tetragonal Nb$_{4}$Cu$_{8}$AlGa$_{3}$ in I4/mmm; BEEF-vdW; density of states within about 0.4 eV of the Fermi level 0.536 states/eV per atom; energy of mixing from NbCu2Al and NbCu2Ga in the P4/mmm structure 0.574 meV/atom
CaPd2Sb in Pnma, Ta substituting for Ca, 1 in 8; r²SCAN+SOC; density of states within about 0.4 eV of the Fermi level 0.322 states/eV per atom
triclinic LaFeAl$_{11}$ in P$\bar{1}$; DFT (r2SCAN); density of states within about 0.4 eV of the Fermi level 0.434 states/eV per atom
orthorhombic Sr$_{2}$Zn$_{4}$In$_{3}$Ge in C222; v2-sregTM; density of states within about 0.4 eV of the Fermi level 0.361 states/eV per atom
orthorhombic Y$_{3}$GaSi$_{3}$ in Imm2, Vac$_\text{Si}^{×}$ (9-fold site), 35-atom simulation cell; r²SCAN+SOC; density of states within about 0.4 eV of the Fermi level 0.499 states/eV per atom
trigonal BaMgAg$_{2}$In$_{2}$ in P$\bar{3}$m1; DFT (LDA); density of states within about 0.4 eV of the Fermi level 0.483 states/eV per atom
tetragonal YZn$_{6}$Ga$_{2}$ in P4/mmm, La$_\text{Y}$, 1 out of 4; DFT (PBEsol); density of states within about 0.4 eV of the Fermi level 0.244 states/eV per atom
tetragonal La$_{7}$Bi$_{2}$SbN$_{2}$ in I4/mmm, Vac$_\text{La}^{×}$ (site 1 of 3), 24-atom simulation cell; r²SCAN+D4; density of states within about 0.4 eV of the Fermi level 0.723 states/eV per atom
monoclinic In$_{2}$SnGeTe$_{4}$ in P2/m, Bi$_\text{Te}$ (next to 2 Ge, 3 In and 1 Sn), 4.17% Bi doping; DFT (r2SCAN); density of states within about 0.4 eV of the Fermi level 0.375 states/eV per atom
paramontroseite VO2 in Pnma; r²SCAN+rVV10; density of states within about 0.4 eV of the Fermi level 0.411 states/eV per atom; spin polarisation near the Fermi level 99.93 %; largest spin moment on one atom 0.919 μB
orthorhombic PdNiCuSn in Pmmm; DFT (r2SCAN); density of states within about 0.4 eV of the Fermi level 0.423 states/eV per atom
tetragonal MnCo$_{2}$Al in P4/mmm, Vac$_\text{Co}^{×}$, 32-atom simulation cell; r²SCAN+rVV10; density of states within about 0.4 eV of the Fermi level 0.617 states/eV per atom; spin polarisation near the Fermi level 10.91 %; net spin moment of the cell 35.78 μB; largest spin moment on one atom 3.286 μB
rhombohedral TiW in R3; DFT (r2SCAN); density of states within about 0.4 eV of the Fermi level 0.946 states/eV per atom
hexagonal LaCoNi in P$\bar{6}$m2; DFT (LDA) (remark: doubtful: the average over energy may be far from the value at the Fermi level itself, and can even change the other way); density of states within about 0.4 eV of the Fermi level 1.311 states/eV per atom
NbO in Pm-3m, W substituting for Nb, 4.17% W; HISS; density of states within about 0.4 eV of the Fermi level 0.238 states/eV per atom
Cu3Au-type PdCu$_{3}$, Sn$_\text{Pd}$, 1 out of 8; MS-B86bl; density of states within about 0.4 eV of the Fermi level 0.297 states/eV per atom
tetragonal La$_{4}$PdAg$_{3}$ in P4/mmm, Au$_\text{Ag}$ (14-fold site), 1 out of 12; hybrid DFT (HSE06); density of states within about 0.4 eV of the Fermi level 0.723 states/eV per atom
trigonal Sc$_{3}$Si$_{5}$ in P31m, H$_\text{i}^{×}$, 24-atom simulation cell; hybrid DFT (HSE06); density of states within about 0.4 eV of the Fermi level 0.225 states/eV per atom
trigonal Mg$_{2}$ZrPt$_{3}$ in P$\bar{3}$m1, In$_\text{Mg}$ (site 3 of 3), 1 out of 12; hybrid DFT (HSE06); density of states within about 0.4 eV of the Fermi level 0.387 states/eV per atom
rhombohedral La$_{8}$Rh$_{3}$Co in R$\bar{3}$m, Co$_\text{Rh}^{×}$, 24-atom simulation cell; r²SCAN+rVV10 (remark: doubtful: it relaxed to a cell whose proportions differ from the given one's by over 8%); density of states within about 0.4 eV of the Fermi level 0.935 states/eV per atom
hexagonal CrCo$_{3}$ in P6$_{3}$/mmc, Vac$_\text{Co}^{×}$, 24-atom simulation cell; DFT (PBEsol) (remark: doubtful); density of states within about 0.4 eV of the Fermi level 1.127 states/eV per atom; spin polarisation near the Fermi level -14.71 %; net spin moment of the cell 4.119 μB; largest spin moment on one atom 0.847 μB
InSnSb in P3m1; DFT (PBEsol); density of states within about 0.4 eV of the Fermi level 0.418 states/eV per atom
orthorhombic WV$_{2}$IrO$_{8}$ in Imm2; DFT (r2SCAN); density of states within about 0.4 eV of the Fermi level 0.227 states/eV per atom; spin polarisation near the Fermi level 82.42 %; largest spin moment on one atom 1.431 μB
tetragonal CaCuBN in P4/nmm, Vac$_\text{Cu}^{×}$, 32-atom simulation cell; DFT (PBEsol); density of states within about 0.4 eV of the Fermi level 0.273 states/eV per atom
tetragonal CuO in P4$_{2}$/mmc, Bi$_\text{Cu}$, 1 out of 16; SG4; density of states within about 0.4 eV of the Fermi level 0.553 states/eV per atom
monoclinic Ru$_{5}$Pt$_{7}$ in Cm, Au$_\text{Pt}$ (site 1 of 7), 1 out of 21; r²SCAN+SOC; density of states within about 0.4 eV of the Fermi level 0.994 states/eV per atom
WMo2C3 in P-62m; hybrid DFT (HSE06); density of states within about 0.4 eV of the Fermi level 0.150 states/eV per atom
monoclinic Ta$_{3}$RuSe$_{8}$ in Cm, I$_\text{Se}$ (site 2 of 4), 1 out of 16; optB88-vdW (remark: doubtful: a reported test of magnetic order or of stability may not show what is said of it); density of states within about 0.4 eV of the Fermi level 0.335 states/eV per atom
orthorhombic Sr$_{2}$Rh$_{4}$BiSb$_{3}$ in C222; HISS; density of states within about 0.4 eV of the Fermi level 0.506 states/eV per atom
tetragonal Sc$_{5}$Se$_{4}$S in I4/m; DFT (PBEsol); density of states within about 0.4 eV of the Fermi level 0.508 states/eV per atom
monoclinic Ba$_{4}$Se$_{2}$IBr in P2/m, H$_\text{i}^{×}$, 32-atom simulation cell; hybrid DFT (HSE06); density of states within about 0.4 eV of the Fermi level 0.395 states/eV per atom
trigonal W$_{3}$VS$_{4}$Se$_{4}$ in P3m1, Se$_\text{S}^{×}$ (site 3 of 4), 36-atom simulation cell; HSE06+D3(BJ); density of states within about 0.4 eV of the Fermi level 0.040 states/eV per atom; spin polarisation near the Fermi level 21.33 %; net spin moment of the cell 3.017 μB; largest spin moment on one atom 1.127 μB